First-principles data

Compound, Case, Theory, Remark, Result
gaseous SiMe2(OEt)2, name: diethoxydimethylsilane, ωB97M-V//ωB97X-D3(BJ), -, weight of O-centered 2p orbitals in the vertical-ionization hole orbital 59 %; weight of C-centered 2p orbitals in the vertical-ionization hole orbital 24 %; weight of H-centered 1s orbitals in the vertical-ionization hole orbital 12 %; root-mean-square orbital radius r_rms of the electron removed by vertical ionization 2.0 Å
gaseous CHF2OCH3, name: difluoromethyl methyl ether, ωB97M-V//ωB97X-D3(BJ), -, weight of O-centered 2p orbitals in the vertical-ionization hole orbital 66 %; weight of H-centered 1s orbitals in the vertical-ionization hole orbital 14 %; weight of C-centered 2p orbitals in the vertical-ionization hole orbital 10 %; weight of F-centered 2p orbitals in the vertical-ionization hole orbital 9 %; root-mean-square orbital radius r_rms of the electron removed by vertical ionization 1.4 Å
gaseous RuO(OH)2, name: dihydroxooxoruthenium, ωB97M-V//ωB97X-D3(BJ), a ground state's spin is unsure, weight of O-centered 2p orbitals in the vertical-ionization hole orbital 51 %; weight of Ru-centered 4d orbitals in the vertical-ionization hole orbital 46 %; root-mean-square orbital radius r_rms of the electron removed by vertical ionization 1.3 Å
gaseous RuO3F, name: fluorotrioxoruthenium, ωB97M-V//ωB97X-D3(BJ), -, weight of O-centered 2p orbitals in the vertical-ionization hole orbital 56 %; weight of Ru-centered 4d orbitals in the vertical-ionization hole orbital 38 %; weight of F-centered 2p orbitals in the vertical-ionization hole orbital 5 %; root-mean-square orbital radius r_rms of the electron removed by vertical ionization 1.4 Å
gaseous InO, name: indium monoxide, ωB97M-V//ωB97X-D3(BJ), -, weight of O-centered 2p orbitals in the vertical-ionization hole orbital 49 %; weight of In-centered 5s orbitals in the vertical-ionization hole orbital 37 %; weight of In-centered 5p orbitals in the vertical-ionization hole orbital 10 %; root-mean-square orbital radius r_rms of the electron removed by vertical ionization 1.9 Å
gaseous Zr(OH)4, name: tetrahydroxozirconium, ωB97M-V//ωB97X-D3(BJ), -, weight of O-centered 2p orbitals in the vertical-ionization hole orbital 99 %; root-mean-square orbital radius r_rms of the electron removed by vertical ionization 2.0 Å
gaseous GeF4(thf), name: tetrafluoro(tetrahydrofuran)germanium, ωB97M-V//ωB97X-D3(BJ), -, weight of O-centered 2p orbitals in the vertical-ionization hole orbital 59 %; weight of H-centered 1s orbitals in the vertical-ionization hole orbital 21 %; weight of C-centered 2p orbitals in the vertical-ionization hole orbital 14 %; root-mean-square orbital radius r_rms of the electron removed by vertical ionization 1.6 Å
gaseous IrO2Br2, name: dibromodioxoiridium, ωB97M-V//ωB97X-D3(BJ), -, weight of O-centered 2p orbitals in the vertical-ionization hole orbital 50 %; weight of Ir-centered 5d orbitals in the vertical-ionization hole orbital 40 %; weight of Br-centered 4p orbitals in the vertical-ionization hole orbital 9 %; root-mean-square orbital radius r_rms of the electron removed by vertical ionization 1.7 Å
gaseous HCOCl, name: formyl chloride, ωB97M-V//ωB97X-D3(BJ), -, weight of O-centered 2p orbitals in the vertical-ionization hole orbital 68 %; weight of Cl-centered 3p orbitals in the vertical-ionization hole orbital 21 %; weight of H-centered 1s orbitals in the vertical-ionization hole orbital 10 %; root-mean-square orbital radius r_rms of the electron removed by vertical ionization 1.5 Å
gaseous SiOClBr, name: bromochlorooxosilicon, ωB97M-V//ωB97X-D3(BJ), -, weight of O-centered 2p orbitals in the vertical-ionization hole orbital 80 %; weight of Br-centered 4p orbitals in the vertical-ionization hole orbital 10 %; weight of Cl-centered 3p orbitals in the vertical-ionization hole orbital 5 %; root-mean-square orbital radius r_rms of the electron removed by vertical ionization 1.5 Å
gaseous HSO2, name: hydridodioxosulfur, ωB97M-V//ωB97X-D3(BJ), -, weight of O-centered 2p orbitals in the vertical-ionization hole orbital 51 %; weight of S-centered 3p orbitals in the vertical-ionization hole orbital 25 %; weight of H-centered 1s orbitals in the vertical-ionization hole orbital 10 %; weight of S-centered 3s orbitals in the vertical-ionization hole orbital 10 %; residual weight of the vertically ionized orbital after projecting out the occupied free-atom shells 5 %; root-mean-square orbital radius r_rms of the electron removed by vertical ionization 1.5 Å
gaseous ScOF, name: fluorooxoscandium, ωB97M-V//ωB97X-D3(BJ), -, weight of O-centered 2p orbitals in the vertical-ionization hole orbital 81 %; weight of Sc-centered 3d orbitals in the vertical-ionization hole orbital 7 %; weight of F-centered 2p orbitals in the vertical-ionization hole orbital 5 %; residual weight of the vertically ionized orbital after projecting out the occupied free-atom shells 5 %; root-mean-square orbital radius r_rms of the electron removed by vertical ionization 1.2 Å
gaseous SiH3(OMe), name: methoxysilane, ωB97M-V//ωB97X-D3(BJ), -, weight of O-centered 2p orbitals in the vertical-ionization hole orbital 60 %; weight of H-centered 1s orbitals in the vertical-ionization hole orbital 31 %; weight of C-centered 2p orbitals in the vertical-ionization hole orbital 4 %; root-mean-square orbital radius r_rms of the electron removed by vertical ionization 1.6 Å
gaseous CrO2H(OiPr), name: hydrido(isopropoxo)dioxochromium, ωB97M-V//ωB97X-D3(BJ), -, weight of O-centered 2p orbitals in the vertical-ionization hole orbital 71 %; weight of C-centered 2p orbitals in the vertical-ionization hole orbital 17 %; weight of H-centered 1s orbitals in the vertical-ionization hole orbital 9 %; root-mean-square orbital radius r_rms of the electron removed by vertical ionization 2.0 Å
gaseous ZnMe(dmae), name: (2-dimethylaminoethoxo)(methyl)zinc, ωB97M-V//ωB97X-D3(BJ), -, weight of O-centered 2p orbitals in the vertical-ionization hole orbital 75 %; weight of H-centered 1s orbitals in the vertical-ionization hole orbital 14 %; weight of C-centered 2p orbitals in the vertical-ionization hole orbital 4 %; root-mean-square orbital radius r_rms of the electron removed by vertical ionization 1.4 Å
gaseous Ga(OAc)3, name: tris(acetato)gallium, ωB97M-V//ωB97X-D3(BJ), -, weight of O-centered 2p orbitals in the vertical-ionization hole orbital 94 %; root-mean-square orbital radius r_rms of the electron removed by vertical ionization 2.3 Å
gaseous TaO2F, name: fluorodioxotantalum, ωB97M-V//ωB97X-D3(BJ), -, weight of O-centered 2p orbitals in the vertical-ionization hole orbital 98 %; root-mean-square orbital radius r_rms of the electron removed by vertical ionization 1.6 Å
gaseous GaF(OH)2, name: fluorodihydroxogallium, ωB97M-V//ωB97X-D3(BJ), -, weight of O-centered 2p orbitals in the vertical-ionization hole orbital 99 %; root-mean-square orbital radius r_rms of the electron removed by vertical ionization 1.8 Å
gaseous IrO2F2, name: difluorodioxoiridium, ωB97M-V//ωB97X-D3(BJ), -, weight of O-centered 2p orbitals in the vertical-ionization hole orbital 53 %; weight of Ir-centered 5d orbitals in the vertical-ionization hole orbital 40 %; weight of F-centered 2p orbitals in the vertical-ionization hole orbital 6 %; root-mean-square orbital radius r_rms of the electron removed by vertical ionization 1.5 Å
gaseous Si(OH)4, name: tetrahydroxysilane, ωB97M-V//ωB97X-D3(BJ), -, weight of O-centered 2p orbitals in the vertical-ionization hole orbital 98 %; root-mean-square orbital radius r_rms of the electron removed by vertical ionization 1.8 Å
gaseous AlH2(OEt), name: ethoxodihydridoaluminium, ωB97M-V//ωB97X-D3(BJ), -, weight of O-centered 2p orbitals in the vertical-ionization hole orbital 52 %; weight of H-centered 1s orbitals in the vertical-ionization hole orbital 33 %; weight of C-centered 2p orbitals in the vertical-ionization hole orbital 8 %; root-mean-square orbital radius r_rms of the electron removed by vertical ionization 1.8 Å
gaseous Sn(OH)(dmamp), name: (1-dimethylamino-2-methyl-2-propoxo)(hydroxo)tin, ωB97M-V//ωB97X-D3(BJ), -, weight of O-centered 2p orbitals in the vertical-ionization hole orbital 31 %; weight of Sn-centered 5s orbitals in the vertical-ionization hole orbital 28 %; weight of Sn-centered 5p orbitals in the vertical-ionization hole orbital 27 %; weight of C-centered 2p orbitals in the vertical-ionization hole orbital 6 %; root-mean-square orbital radius r_rms of the electron removed by vertical ionization 2.1 Å
gaseous ZnO, name: zinc monoxide, ωB97M-V//ωB97X-D3(BJ), "spin-contaminated; not a one-electron transition, so may not be a spectrum's first strong band", weight of O-centered 2p orbitals in the vertical-ionization hole orbital 98 %; root-mean-square orbital radius r_rms of the electron removed by vertical ionization 0.9 Å
gaseous BuPO3H2, name: butylphosphonic acid, ωB97M-V//ωB97X-D3(BJ), -, weight of O-centered 2p orbitals in the vertical-ionization hole orbital 71 %; weight of C-centered 2p orbitals in the vertical-ionization hole orbital 20 %; root-mean-square orbital radius r_rms of the electron removed by vertical ionization 1.8 Å